Calculated properties

SevenNet-0 (machine-learned potential) gives SnGeSi2O8 [P1] (remark: doubtful: the cell and its end members may not have kept one structure) a GeSiO4–SnSiO4 mixing energy (P21 endmembers as reference) of 0.302 meV atom⁻¹.